{"compound": "SnSi3Ge4", "space_group": "P3m1, No. 156", "method": "GFN1-xTB (tight binding)", "density of states within about 0.4 eV of the Fermi level [states/eV per atom]": 0.107}
{"compound": "fluorite-type cobalt disilicide", "system": "Cu_{Co} defect, 1 in 8", "method": "LDA", "density of states within about 0.4 eV of the Fermi level [states/eV per atom]": 0.260}
{"compound": "Ti4CN3", "space_group": "R-3m, No. 166", "system": "v_{Ti}^× defect (next to 3 C and 3 N), 32-atom cell", "method": "r2SCAN", "density of states within about 0.4 eV of the Fermi level [states/eV per atom]": 0.314}
{"compound": "tin germanide SnGe7", "space_group": "Pmm2, No. 25", "system": "Sb_{Sn} defect, 1 in 4", "method": "LAK", "remark": "doubtful", "density of states within about 0.4 eV of the Fermi level [states/eV per atom]": 0.121}